Simulation summary

compound & case & theory & remark & result \\
\hline
W(110) with a (2×1) overlayer of 0.5 ML O in threefold hollow sites & MoO2Cl2 adsorbed on a full inhibitor layer of aniline (bound by aniline → C6H6N* + ½ H2; 3.5 per nm²), surface cell area 1.70 nm², p = 10 Pa & transition-state theory on r2SCAN+rVV10 & not checked against measurements; with estimated vibrations & log10 θ$_{eq}$ of the intact molecule at 400 °C, neglecting reactions -10.2 \\
amorphous SiO$_2$ surface bearing 4.1 OH groups per nm² & HfCl4 adsorbed on a full inhibitor layer of phenol (bound by phenol + OH* → C6H5O* + H2O; 4.1 per nm²), surface cell area 1.45 nm², p = 10 Pa & transition-state theory on r2SCAN+rVV10 & not checked against measurements; one patch of a glass that a learned potential made; the slab has a lower form; with estimated vibrations & log10 θ$_{eq}$ of the intact molecule at 250 °C, neglecting reactions -8.2 \\
amorphous HfO2 with 6.7 OH per nm², carrying the product of O-H* + WF6 → O-WF5* + HF & H2 adsorbed, 1.19 nm² cell, gas at 10 Pa & transition-state theory on rev-vdW-DF2//r2SCAN+rVV10 & not checked against measurements; one patch of a glass that a learned potential made; the precursor's own reaction is doubtful & log10 θ$_{eq}$ of the intact molecule at 250 °C, neglecting reactions -8.3 \\
clean (111) facet of Cu & (cyclopentadienyl)trimethoxohafnium adsorbed on a full inhibitor layer of butanethiol (bound by BuSH → C4H9S* + ½ H2; 6.1 per nm²), surface cell area 1.48 nm², p = 10 Pa & transition-state theory on optB88-vdW//r2SCAN+rVV10 & not checked against measurements; with estimated vibrations & log10 θ$_{eq}$ of the intact molecule at 250 °C, neglecting reactions -9.4 \\